DFT results

Sr3CaBr6Cl2 [C2/m]
functional: r2SCAN+rVV10
valence-band separation E_v1 − E_v2: 0.06 eV